DFT results

optB88-vdW//rev-vdW-DF2 predicts that the reaction Ti(C6H6)2* → Ti(cyclo[CCHCHCHCHCH])(C6H6)* + H* on Si-terminated C54-TiSi2(111) precovered with 5.5 I per nm² (surface cell area 1.82 nm²) (remark: the same calculation in rev-vdW-DF2 missed its lab check on clean surfaces' barriers; the barrier may be too low, as DFT didn't follow the whole path; any barrier to entering the layer is left out) has a saddle-point energy with respect to the gaseous reactant of -0.50 eV.
r²SCAN+rVV10 gives a shorted capacitor of polar (Pca21) Hf0.5Zr0.5O2 (001) between Ti-ended TiN(111) electrodes (8 cation planes thick, ordered alloy, rock-salt TiN strained to fit the film, abrupt single-domain model, polarization counted from cubic fluorite, polarized from bottom to top, with one O moved from the film's outermost layer into the electrode at the top interface, one per 79 Å², neutral cell) (remark: this method missed its lab check; an electrode reconstructed; the defect may be spread over several sites; the film became distorted at an interface) an E(O moved into electrode) − E(O on its original site) of 0.32 eV.